DFT results

wurtzite ZnO doped with 50% Mg on the cation sites, (0001) film at -3% biaxial strain, one quasi-random Zn24Mg24O48 cell by DFT-LDA (remark: not checked against measurements) → electromechanical coupling kt² 6.7 %
wurtzite GaN co-doped with Zn (16.7% of cation sites) and Hf (16.7% of cation sites), stress-free, one quasi-random Ga32Zn8Hf8N48 cell by r²SCAN (remark: not checked against measurements) → electromechanical coupling kt² 6.2 %